O vacancy with added H near the interface of orthorhombic Hf0.5Zr0.5O2(100) on amorphous SiO2, at a depth of 0.7 Å in orthorhombic Hf0.5Zr0.5O2, measured from interface 1 by r²SCAN (remark: one site in one model; the passivant doesn't stay bonded at the defect; includes a wider rearrangement of the stack; its depth differs with its charge; the same calculation in HSE06 missed its lab check) → ε(+3/+1) − E_VBM (orthorhombic Hf0.5Zr0.5O2) 2.67 eV